Computed values

PET-MAD-S 1.6 (machine-learned potential) run on HfTa3WC5 (Imm2, #44) (remark: doubtful: the cell and its end members may not have kept one structure) finished: ΔE_mix vs. Immm Ta4WC5 and Immm Hf4WC5 = -5.700 meV/atom
DFT (PBE) run on Hf3TaWC5 (Imm2, #44) (remark: doubtful: it includes the strain energy of another functional's geometry) finished: ΔE_mix vs. Immm Ta4WC5 and Immm Hf4WC5 = -13.57 meV/atom